Y6MoO12 in R-3; PBEsol (remark: doubtful); hole mass (harmonic mean over directions): 2.089 m_e
C8H14O6Te2 in P-1; OFR2 (remark: doubtful); hole mass (harmonic mean over directions): 3.300 m_e
PNO2Br6 in No. 12; r²SCAN+D3(BJ) (remark: doubtful); hole mass (harmonic mean over directions): 1.508 m_e
GaAlPAs in No. 156, +3% biaxial strain parallel to (0001), zero out-of-plane strain; LDA (VWN); hole mass (harmonic mean over directions): 0.158 m_e